| formula | space group | method | B0 [GPa] |
|---|---|---|---|
| BaNi2(AsO4)2 | R-3 | r2SCAN+U | 70 |
| Ba3Sr3NbO8 | R-3m | DFT-r2SCAN | 77 |
| La2PtCu | Pmc21 | DFT-r2SCAN | 70 |
| Nb2WMo8 | C2/m | DFT-r2SCAN | 258 |